Calculated properties

We ran r2SCAN+SOC on HfTiMoC2N (Imm2) (remark: doubtful: it includes the strain energy of another functional's geometry) and found that its mixing enthalpy with respect to Imm2 Hf2MoC2N and Imm2 Ti2MoC2N is 2.398 meV atom⁻¹.
When C4Hf3Mo2N2Ti (C2) is calculated with TM (remark: doubtful: the cell and its end members may not have kept one structure), the mixing enthalpy with respect to Imm2 Hf2MoC2N and Imm2 Ti2MoC2N is 1.725 meV atom⁻¹.